## underdense amorphous InGaZnO4 of density 5.24 g/cm³, 11 non-hydroxyl O atoms (those within 4 Å of the defect) at interstitial H (charge +1; as a hydroxyl; nearest metals In at 2.4 Å, In at 2.6 Å, Ga at 2.9 Å, Ga at 3.0 Å and Zn at 3.2 Å)
DFT-r2SCAN results
remark: not checked against measurements; a learned potential made the glass; without the cell's charged background, about 0.2 eV higher per unit of positive charge
average defect-induced change in the initial-state O 1s binding energy of the same atoms: 0.17 eV